DFT results

an isolated Rh adatom at an Bi-alloyed A-type step edge on Rh(111) (Bi in alternate edge sites) was studied in DFT (PBEsol) (remark: the same calculation in r2SCAN+rVV10 missed its lab check on metal adatoms; the adatom is metastable, as it's lower once it enters or rearranges the surface; the added element's arrangement is assumed), where its energy change on adsorbing a free atom at the step's foot (negative if bound) equals -5.913 eV. Within RPBE, an isolated Ir adatom at an Ti-alloyed A-type step edge on Ir(111) (Ti in alternate edge sites) (remark: the same calculation in r2SCAN+rVV10 missed its lab check on metal adatoms; the added element's arrangement is assumed) is found to have an energy change on adsorbing a free atom at the step's foot (negative if bound) of -6.347 eV. a single Co adatom at a close-packed step of Cu(100) was studied in RPBE (remark: the same calculation in r2SCAN+rVV10 missed its lab check on metal adatoms), where its energy change on adsorbing a free atom at the step's foot (negative if bound) equals -3.034 eV.